Computed values

## tetragonal rubidium copper carbide (RbCuC₂) (P4/mmm, no. 123), (110) facet, 9.5 Å film
DFT (r2SCAN) results
electron affinity χ: 2.47 eV

## tetragonal ordered Cd₀.₅Hg₀.₅Te(110) (I-42d, no. 122), 9.2 Å film
EV93 results
electron affinity χ: 3.59 eV

## tetragonal cesium platinum hydride (Cs₂PtH₄) (P4₂/mnm, no. 136), (100) facet, 6.1 Å film
HSE12s results
electron affinity χ: 0.89 eV

## monoclinic strontium pyroniobate (Sr₂Nb₂O₇) (C2/m, no. 12), (110) facet, 5.6 Å film
HSE03 results
electron affinity χ: 2.14 eV